Q: What does ωB97X-D3(BJ) give for gaseous Lu(OH)2⁻ (singlet, anion of: dihydroxolutetium)?
A: The central atom–ligand distance d(Lu–O) is 2.012 angstrom and the θ(O–Lu–O) is 122 degrees.

Task: estimate the LAK on r2SCAN geometries result for an In atom (bonded to 7 O at 2.17 to 2.42 Å) in amorphous In-Ga-O with In:Ga = 2:1 (melt-quench model no. 2, without defects) (remark: such values missed their lab check, which had only other elements; a learned potential made the glass).
Answer: ¹¹⁵In nuclear quadrupole coupling constant (C_Q) -182 MHz

Q: What does DFT (PBEsol) give for polar orthorhombic (Pca21) Hf0.5Zr0.5O2 with Gd on 3.12% of the cation sites and F on 1.56% of the anion sites (stress-free, one quasi-random Zr16Hf15GdO63F cell, uniform polarization reversal through the tetragonal structure) (remark: not checked against measurements)?
A: The switching barrier Eb is 56.3 meV per formula unit, the energy difference between the reversed and initial states at fixed dopant positions is 3.6 meV per formula unit and the spontaneous polarization Ps (half the switched charge along c) is 52.5 μC/cm2.

Task: estimate the LAK on r2SCAN geometries result for a Zn atom (neighbours O at 1.93, 1.96 and 2.00 Å; nearest metal Zn at 2.86 Å; 1.95 Å from the defect) at an O vacancy holding one H (charge 0; as H on metal; the missing O was bonded to 1 In and 3 Zn; nearest metals In at 1.9 Å, Zn at 1.9 Å, In at 2.4 Å, In at 2.6 Å and Zn at 3.2 Å) in amorphous In-Zn-O with In:Zn = 1:2 (remark: a learned potential made the glass; it may ionize in a larger cell; this form is never the stable one in HSE06).
Answer: s-like net spin within the atom's PAW radius 0.049 electrons, p-projected spin density integrated over the atomic PAW sphere 0.046 electrons and d spin density integrated over the atom's PAW sphere 0.000 electrons

Task: estimate the DLPNO-CCSD(T)/CBS//B3LYP-D4 plus ωB97M-V/SMD solvation result for the cleavage of the Si–Si bond in the Si cluster model SiH(OH)2-SiH3 by aqueous OH⁻ (3 added explicit waters, c(etchant) = 1 mol/L, along the associative path) (remark: this method missed its lab check).
Answer: Gibbs free energy change from the separated reactants to the product complex at 25 °C -123.3 kJ/mol

Task: estimate the DFT (r2SCAN) result for the (122) twin boundary in MnP-type NiSi.
Answer: largest interstitial void radius, measured to the nearest nucleus 2.18 angstrom

Task: estimate the r2SCAN+rVV10 result for layered hexagonal (held flat) AlN with O on 6.25% of the anion sites and compensating vacancies on 2.08% of the cation sites (stress-free, Al47N45O3 cell) (remark: not checked against measurements).
Answer: energy referenced to the wurtzite polymorph 198.4 meV per formula unit

Q: What does r2SCAN on r2SCAN+rVV10 geometries give for an O atom (bonded to C, and to 3 Co of the surface) of intact adsorbed MeCHO on bare Co(0001) (coverage 1.19 per nm²)?
A: The net Bader charge of the oxygen atom in the ground state is -1.13 e, the atoms-in-molecules (AIM) charge on O with the core vacancy present and its charge counted is -0.75 e and the change in adsorbate Bader electron population from the ground state to the core-hole state (overestimates electron transfer) is 0.77.

Q: What does r2SCAN+rVV10//rev-vdW-DF2 give for Ru(PhEt)(chd) adsorbed on Ru(0001) precovered with 0.6 PhEt per nm² (1.59 nm² cell, PhEt: ethylbenzene, chd: 1,3-cyclohexadiene) (remark: the same calculation in rev-vdW-DF2 missed its lab check on clean surfaces)?
A: The surface binding energy of the adsorbate, Eb (negative if bound) is -2.07 eV and the coverage-induced change in adsorption energy from the clean surface (positive if weaker) is 0.32 eV.

Task: estimate the r2SCAN+rVV10 result for Cr(C5H7O2)3 at the bare Cu(111) surface (molecularly adsorbed at 0.67 per nm²) (remark: partly dissociated, with a bond stretched by over 18%).
Answer: minimum Cr-Cu distance between adsorbate Cr and surface Cu 2.64 angstrom, minimum O-Cu distance between adsorbate O and surface Cu 2.07 angstrom, largest change in Cr-O bond length on adsorption 1.913 angstrom, largest change in C-O bond length on adsorption 0.033 angstrom and largest change in C–C bond distance upon adsorption -0.013 angstrom

Q: What does HSE06-D3(BJ)//r2SCAN+rVV10 give for the reaction O-H* + HfCl4 → O-HfCl3* + HCl (first ligand exchange) on α-quartz SiO2(10-10) with 7.6 vicinal silanols per nm² (slab model with a 1.31 nm² lateral cell) (remark: not checked against measurements)?
A: The E_ads of the unreacted molecule (negative = bound) is -1.07 eV, the E_rxn (separated products vs. separated reactants) is -0.47 eV, the reaction energy at the most stable site found, from separated reactants to separated products is -0.55 eV, the reaction energy from separated reactants to adsorbed products, before desorption is -0.40 eV and the energy required to desorb the gaseous product is -0.07 eV.

Task: estimate the transition-state theory on r2SCAN+rVV10 result for the etch step *PtCl2 + *Cl → PtCl3(g) (the Pt is an adatom, and takes Cl from the terrace) on Pt(111) with a terrace Cl coverage of 3.7 nm⁻² (periodic surface cell, 1.07 nm² in area) (remark: not checked against measurements; its electronic state is in doubt; the products lie above the transition state).
Answer: log10(k/s⁻¹) for barrier crossing at 25 °C 4.1, log10(k/s⁻¹) for barrier crossing at 250 °C 7.6 and log10(k/s⁻¹) for barrier crossing at 600 °C 9.5

Task: estimate the LAK ΔSCF on r2SCAN geometries result for a Ga atom (neighbours O at 1.82, 1.87, 1.88 and 1.89 Å; nearest metal Zn at 3.10 Å; 2.37 Å from the defect) at interstitial H (charge +1; as a hydroxyl; nearest metals Ga at 2.4 Å, Zn at 2.5 Å, Ga at 2.7 Å, Ga at 3.4 Å and Zn at 3.5 Å) in amorphous InGaZnO4 of low density (5.24 g/cm³) (remark: not checked against measurements; a learned potential made the glass; without the cell's charged background, about 0.2 eV higher per unit of positive charge).
Answer: Ga 2p core-level shift (CLS) from the mean Ga binding energy in the pristine film 0.26 eV

Task: estimate the DFT (PBEsol) result for the O adatom on the (111) surface of nickel [Fm-3m] (unreconstructed vicinal (557) surface, close-packed A-type steps (square microfacet), terrace width 12.0 Å, one O per 7.3 Å of step length, O at a mid-terrace fcc hollow site, bound to 3 terrace Ni atoms).
Answer: O magnetic moment 0.1 μB

Task: estimate the optB88-vdW on rev-vdW-DF2 geometries result for an ordered monolayer of the thiol C8H18S (R-SH → RS* + H*, R = octyl, H* on a surface anion) on clean monoclinic WO3(001) (3.69 molecules per square nanometre, with 2 in the computational cell) (remark: not checked against measurements; protons moved, so the layer isn't quite the equation's product).
Answer: SAM formation energy per molecule vs the unfunctionalized surface and gas-phase precursor (negative if exothermic) -1.87 eV

Q: What does harmonic transition-state theory on rev-vdW-DF2 give for the reaction Al(dmap)I2* → Al(dmap)I* + I* on Al-terminated θ-CuAl2(001) (dmap: 1-dimethylamino-2-propoxide) (remark: this method missed its lab check on barriers)?
A: The log10 of the forward rate constant in s⁻¹ at 200 °C is 11.8, the log10 of the forward rate constant in s⁻¹ at 300 °C is 11.9, the log10 of the forward rate constant in s⁻¹ at 400 °C is 12.0, the log10 of the reverse rate constant in s⁻¹ at 300 °C, per site at unit coverages is 11.7 and the log10 of the reaction probability per gas-surface collision at 300 °C is 0.0.

Q: What does DFT (r2SCAN) give for an O atom (neighbours Ga at 1.87 Å (which has 3 O), Ga at 1.88 Å (4 O), Ga at 2.09 Å (5 O); 2.49 Å from the defect) at an O vacancy (charge +1; the missing O was bonded to 3 Ga and 1 Zn; nearest metals Ga at 1.7 Å, Ga at 2.1 Å, Ga at 2.1 Å, Zn at 2.7 Å and Ga at 3.5 Å) in amorphous Ga-Zn-O with Ga:Zn = 5:1 (remark: not checked against measurements; a learned potential made the glass; this form is never the stable one in HSE06)?
A: The ¹⁷O isotropic hyperfine coupling constant is -57.7 MHz, the ¹⁷O HFC tensor principal value of least magnitude is -46.8 MHz, the ¹⁷O hyperfine principal value (intermediate in magnitude) is -47.0 MHz and the ¹⁷O hyperfine coupling Azz (largest-magnitude principal value) is -79.3 MHz.

Q: What does HSE06 ΔSCF on r2SCAN+rVV10 geometries give for a surface Y atom (bonded to 5 O, and to 2 C of the adsorbate; 1.6 Å below the adsorbate-free surface's top heavy atom) beside the adsorbed product of the step OH* + aniline → NHPh* + H2O on hydroxylated bixbyite Y2O3(111) substrate with 3.1 × 10¹⁴ bridging OH groups/cm² (surface coverage 0.52 nm⁻²) (remark: its lab check passed, but had no case like this; its calibration, in a metal, may not carry over; the product may have lower forms; less sure for a transition metal in a compound)?
A: The BE(Y 3d5/2) relative to E_vac of the surface prior to adsorption (single-line experimental calibration) is 160.23 eV.

Task: estimate the ωB97M-V//r2SCAN+rVV10 result for the reaction C6H5S* + H2O → PhSH + OH* at a full inhibitor layer of benzenethiol (bound by PhSH + OH* → C6H5S* + H2O; 4.2 per nm²) on amorphous HfO2 surface with an OH density of 6.7 nm⁻² (1.19 nm² of surface per supercell) (remark: r2SCAN+rVV10 missed its lab check on layers' densities and losses; one patch of a glass that a learned potential made).
Answer: adsorbed-product state energy with respect to the isolated reactants -0.72 eV, reaction energy including product desorption, relative to the separated reactants 0.14 eV and energy of desorption of the volatile product 0.86 eV

Task: estimate the HSE06 on r2SCAN+rVV10 geometries result for wurtzite AlN with Lu on 16.7% of the cation sites ((0001) film at +1% biaxial strain, one quasi-random Al40Lu8N48 cell, lowest unconstrained path found for polarization reversal in 48 formula units).
Answer: theoretical bandgap (at the transition state) 4.27 eV

Q: What does HISS give for an N dangling bond (backed by two Ga and one Al) with O in place of the N near the interface of Al2O3 on Al0.25Ga0.75N(0001) (1.3 Å deep in Al0.25Ga0.75N, interface 2, N-face (000-1) Al0.25Ga0.75N/Al2O3) (remark: one site in one model; not checked against measurements)?
A: The passivation reaction energy (negative if exothermic) exchanging atoms with O2 molecules and N2 molecules (Fermi level at mid-gap of Al0.25Ga0.75N) is -4.38 eV.

Q: What does ωB97M-V/SMD//B3LYP-D4 give for the second intermediate in the aqueous cleavage of the Si-H bond of Si(OSiH3)3-H (a cluster model of silicon's native oxide) by H2F3⁻ (3 further explicit waters, etchant at 1 mol/L, associative path; at this point: adduct)?
A: The Si-H WBO (bond to leaving group) is 0.76, the partial charge on the central Si from IAO population analysis is 1.64 e and the IAO charge q(H) of the leaving atom is -0.30 e.

Task: estimate the DFT (r2SCAN) result for In/Nb co-doped tetragonal HfO2 (P42/nmc) with 6.25% In and 6.25% Nb on the cation sites (0 GPa, Hf28In2Nb2O64 quasirandom supercell, single configuration) (remark: the same calculation in r2SCAN+rVV10 missed its lab check; the tetragonal cell is distorted, and is tetragonal only on average).
Answer: mean strain-clamped static permittivity, electronic plus ionic 38.8, lowest eigenvalue of the clamped static dielectric tensor 17.8, intermediate principal low-frequency dielectric constant at constant strain, ionic plus electronic 44.5 and largest principal static εr at constant strain 54.1

Q: What does r2SCAN+rVV10 give for one W atom on free-standing monolayer 1H-MoS2 with one S vacancy in the upper face, at 6% biaxial tension (where it lands from below) (remark: this method missed its lab check)?
A: The h above the central plane of the sheet is -1.10 angstrom.